Computed values

## W3Be4B4 in I4/mmm, No. 139
r2SCAN meta-GGA results
formation energy: -0.23 eV/atom